Formula	System	Theory	Remark	Result
CH3 adsorbed on Ru/Si-terminated CsCl-type RuSi(110) precovered with 14.4 Si per nm²	0.97 nm² cell	optB88-vdW//rev-vdW-DF2	the same calculation in rev-vdW-DF2 missed its lab check on clean surfaces; the surface itself rearranges; the layer rearranges into a higher form than its reference, and a lower one may exist	adsorption energy E_ads (negative = bound) -2.56 eV; ΔE_ads relative to the clean surface (positive = weaker adsorption) -0.77 eV
trisilylamine adsorbed on Si(100)-(2×1), with one F on each dimer atom	adsorbed as the whole molecule, 0.85 per square nanometre	RPBE-D3//r²SCAN+rVV10	not checked against measurements; at best metastable, as a reacted form is lower in r2SCAN+rVV10	adsorption energy (negative if bound) -0.36 eV
OH-covered monoclinic HfO₂(-111) (2.3 terminal OH nm⁻², 2.3 bridging OH nm⁻²)	band of the O-H stretch of OH bonded to Hf (one mode per cell) at the reacting site before the step O-H* + Si2Cl6 → O-Si(SiCl3)Cl2* + HCl (SiCl3 = trichlorosilyl), computational cell 1.3 nm² in area	DFT (PBEsol)	such values missed their lab check in r2SCAN+rVV10	harmonic frequency ω 3704 cm⁻¹
F dopant at the O site of amorphous Ga-Zn-O with cation ratio Ga:Zn = 5:1	at an O site with original Ga–O bond lengths of 1.83, 1.84 and 1.92 Å	HISS	a learned potential made the glass; not checked against measurements; one site in one model; one of its charges may have a lower form; the ion has left its site, so it's more like an interstitial near a neutral vacancy; includes a lasting rearrangement of the glass	transition level ε(+/−) measured down from the CBM 0.53 eV